DFT results

a mean-field microkinetic model on optB88-vdW//rev-vdW-DF2 (worse than guessing on published processes) gives three-step thermal ALD of Rh on the Rh(211) surface with sequential Rh(CH2CHCH2)(CO)2, O3 and H2 exposures (doses: 10 Pa for 2 s then 100 Pa for 10 s then 100 Pa for 10 s, with 5 s purges) (remark: this model missed its lab check; every site acts as a step edge in the model; the precursor already loosens a ligand as it lands; the model has no sink for the precursor's carbon, so any that stays limits growth; no sign that the precursor is stable) an upper temperature limit of the ALD window (scanned from 50 to 400 °C) of 325 °C.

a mean-field microkinetic model on optB88-vdW//rev-vdW-DF2 (worse than guessing on published processes) predicts that the CpRh(C2H4)2/purge/SiH4/purge sequence for thermal RhSi ALD on MnP-structured RhSi(011) with Si termination (cell axes b < a < c) (doses: 10 Pa for 2 s then 100 Pa for 10 s, with 5 s purges) (remark: this model missed its lab check; the model has no sink for the precursor's carbon, so any that stays limits growth; no sign that the precursor is stable) has an upper temperature limit of the ALD window (scanned from 50 to 400 °C) of 400 °C.

a mean-field microkinetic model on rev-vdW-DF2 (worse than guessing on published processes) gives thermally driven ALD of ruthenium on the (0001) face of Ru by successive exposures to Cp2Ru, O2 and H2 (doses: 10 Pa for 2 s then 100 Pa for 10 s then 100 Pa for 10 s, with 5 s purges) (remark: this model missed its lab check; the model has no sink for the precursor's carbon, so any that stays limits growth; no sign that the precursor is stable; rests on which adsorbates are assumed to crowd each other; the precursor may go on decomposing, so the real window may end far lower; the film may be impure) an upper temperature limit of the ALD window (scanned from 50 to 400 °C) of 400 °C.

a mean-field microkinetic model on r2SCAN+rVV10//rev-vdW-DF2 (worse than guessing on published processes) gives thermal Mo ALD on Mo(321) with molybdocene dihydride pulsed first and O3 second (doses: 10 Pa for 2 s then 100 Pa for 10 s, with 5 s purges) (remark: this model missed its lab check; every site acts as a step edge in the model; the precursor already loosens a ligand as it lands; the model has no sink for the precursor's carbon, so any that stays limits growth; no sign that the precursor is stable; saturation is unsure, as dense layers rebuild the surface) an upper temperature limit of the ALD window (scanned from 50 to 400 °C) of 400 °C.

a mean-field microkinetic model on rev-vdW-DF2 (worse than guessing on published processes) gives thermal ALD of Ir on Ir(111) from Ir(acac)3, then O2 (doses: 10 Pa for 2 s then 100 Pa for 10 s, with 5 s purges, acac: acetylacetonate) (remark: this model missed its lab check; the model has no sink for the precursor's carbon, so any that stays limits growth; no sign that the precursor is stable; rests on which adsorbates are assumed to crowd each other; the precursor may go on decomposing, so the real window may end far lower; the film may be impure; near this end, the outcome rests on a by-product's vapour pressure, which is very unsure) an upper temperature limit of the ALD window (scanned from 50 to 400 °C) of 325 °C.

a mean-field microkinetic model on rev-vdW-DF2 (worse than guessing on published processes) gives thermal ALD of NbSi2 on Si-terminated NbSi2(10-12) from Nb(CH3)3Cl2, then SiH2Cl2 (doses: 10 Pa for 2 s then 100 Pa for 10 s, with 5 s purges) (remark: this model missed its lab check; the model has no sink for the precursor's carbon, so any that stays limits growth; no sign that the precursor is stable; some by-products' volatility is assumed; whether it grows is reversed if a metal atom can join or leave the film with one halogen; saturation is unsure, as dense layers rebuild the surface; rests on which adsorbates are assumed to crowd each other; the precursor may go on decomposing, so the real window may end far lower; the film may be impure) an upper temperature limit of the ALD window (scanned from 50 to 400 °C) of 400 °C.

a mean-field microkinetic model on rev-vdW-DF2 (worse than guessing on published processes) gives thermal atomic layer deposition of CoSi on the Co/Si-terminated CoSi(100) surface with CoCl2(tmeda), SiCl4 and H2 dosed in that order (doses: 10 Pa for 2 s then 100 Pa for 10 s then 100 Pa for 10 s, with 5 s purges, tmeda: tetramethylethylenediamine) (remark: this model missed its lab check; growth from the precursor alone may be false; the precursor already loosens a ligand as it lands; the model has no sink for the precursor's carbon, so any that stays limits growth; no sign that the precursor is stable; rests on which adsorbates are assumed to crowd each other; the precursor may go on decomposing, so the real window may end far lower) an upper temperature limit of the ALD window (scanned from 50 to 400 °C) of 150 °C.

a mean-field microkinetic model on rev-vdW-DF2 (worse than guessing on published processes) gives three-step thermal ALD of IrAl from successive exposures of Al/Ir-terminated IrAl(110) to [Ir(acac)(CO)2], AlI3 and H2 (doses: 10 Pa for 2 s then 100 Pa for 10 s then 100 Pa for 10 s, with 5 s purges, acac: acetylacetonate) (remark: this model missed its lab check; growth from the precursor alone may be false; the model has no sink for the precursor's carbon, so any that stays limits growth; no sign that the precursor is stable; the precursor may go on decomposing, so the real window may end far lower; the film may be impure; by-products leave only because the model's crowding weakens their binding) an upper temperature limit of the ALD window (scanned from 50 to 400 °C) of 300 °C.